At the r²SCAN level, Cr2IrB2 [Immm] shows an absolute local spin moment on Cr including SOC of 2.54 Bohr magnetons. According to r²SCAN, AcK<sub>2</sub>O<sub>6</sub>Pu [P2<sub>1</sub>/c] has an absolute local spin moment on Pu including SOC of 1.10 Bohr magnetons. According to r²SCAN+rVV10, CsSe<sub>5</sub>UY [Cmcm] has an absolute local spin moment on U including SOC of 1.88 Bohr magnetons. According to r²SCAN+U+rVV10, Cl<sub>6</sub>Cu<sub>2</sub>HgNa [C2/c] has an absolute local spin moment on Cu including SOC of 0.32 Bohr magnetons and a net spin magnetic moment including spin–orbit interaction of 0.99 μB per formula unit. At the r²SCAN+U level, Cl<sub>6</sub>GeU [R-3] shows an absolute local spin moment on U including SOC of 1.78 Bohr magnetons and a net spin magnetic moment including spin–orbit interaction of 1.90 μB per formula unit. According to r²SCAN, Ni<sub>3</sub>Pd<sub>2</sub>Pt<sub>3</sub> [C2/m] has an absolute local spin moment on Ni including SOC of 1.04 Bohr magnetons, an absolute local spin moment on Pd including SOC of 0.24 Bohr magnetons, an absolute local spin moment on Pt including SOC of 0.30 Bohr magnetons and a net spin magnetic moment including spin–orbit interaction of 4.21 μB per formula unit. According to r²SCAN+U, CoO<sub>8</sub>P<sub>2</sub>Sb [P-1] has an absolute local spin moment on Co including SOC of 2.54 Bohr magnetons. According to r²SCAN, C<sub>3</sub>Gd<sub>2</sub>Re<sub>2</sub> [C2/m] has an absolute local spin moment on Gd including SOC of 6.92 Bohr magnetons. According to r²SCAN, AmKMo<sub>2</sub>O<sub>8</sub> [C2/c] has an absolute local spin moment on Am including SOC of 5.19 Bohr magnetons. According to r²SCAN+rVV10, Cs<sub>2</sub>Li<sub>2</sub>Te<sub>4</sub>V [C222] has an absolute local spin moment on V including SOC of 1.26 Bohr magnetons and a net spin magnetic moment including spin–orbit interaction of 1.02 μB per formula unit. According to r²SCAN, HgO<sub>6</sub>RhTe [C2/c] has an absolute local spin moment on Rh including SOC of 0.47 Bohr magnetons and a net spin magnetic moment including spin–orbit interaction of 0.99 μB per formula unit. According to r²SCAN, Ti3Mn2Ir [P4/mmm] has an absolute local spin moment on Mn including SOC of 1.11 Bohr magnetons and a net spin magnetic moment including spin–orbit interaction of 0.70 μB per formula unit. At the r²SCAN level, KBa2IrO4 [I4/mmm] shows an absolute local spin moment on Ir including SOC of 0.80 Bohr magnetons. At the r²SCAN+U level, MnO<sub>7</sub>Ra<sub>2</sub>Si<sub>2</sub> [P-42<sub>1</sub>m] shows an absolute local spin moment on Mn including SOC of 4.10 Bohr magnetons. According to r²SCAN, Hf<sub>2</sub>RhTi [P4/mmm] has an absolute local spin moment on Ti including SOC of 1.29 Bohr magnetons. At the r²SCAN level, Ac<sub>2</sub>H<sub>8</sub>Pu [Immm] shows an absolute local spin moment on Pu including SOC of 4.39 Bohr magnetons. At the r²SCAN+U level, MgO<sub>6</sub>W<sub>2</sub> [Pmn2<sub>1</sub>] shows an absolute local spin moment on W including SOC of 0.38 Bohr magnetons. According to r²SCAN+rVV10, AmBr<sub>6</sub>Rb<sub>2</sub> [C2/m] has an absolute local spin moment on Am including SOC of 5.11 Bohr magnetons and a net spin magnetic moment including spin–orbit interaction of 4.89 μB per formula unit. According to r²SCAN, AgAu<sub>4</sub>Mn [P4/mmm] has an absolute local spin moment on Mn including SOC of 4.24 Bohr magnetons. According to r²SCAN+U+rVV10, Cl<sub>6</sub>RbSnV [P312] has an absolute local spin moment on V including SOC of 1.79 Bohr magnetons and a net spin magnetic moment including spin–orbit interaction of 2.00 μB per formula unit. At the r²SCAN+rVV10 level, CeCs<sub>3</sub>Pu<sub>2</sub>Te<sub>6</sub> [C2/m] shows an absolute local spin moment on Ce including SOC of 1.05 Bohr magnetons, an absolute local spin moment on Pu including SOC of 4.78 Bohr magnetons and a net spin magnetic moment including spin–orbit interaction of 10.71 μB per formula unit. At the r²SCAN level, P<sub>2</sub>Pd<sub>2</sub>U [P-3m1] shows an absolute local spin moment on U including SOC of 1.90 Bohr magnetons and a net spin magnetic moment including spin–orbit interaction of 2.42 μB per formula unit. According to r²SCAN, FeRhPtZn [F-43m] has an absolute local spin moment on Fe including SOC of 3.44 Bohr magnetons, an absolute local spin moment on Rh including SOC of 0.63 Bohr magnetons, an absolute local spin moment on Pt including SOC of 0.31 Bohr magnetons and a net spin magnetic moment including spin–orbit interaction of 4.29 μB per formula unit. At the r²SCAN level, B<sub>2</sub>O<sub>6</sub>PuSr [R-3] shows an absolute local spin moment on Pu including SOC of 3.43 Bohr magnetons and a net spin magnetic moment including spin–orbit interaction of 3.84 μB per formula unit.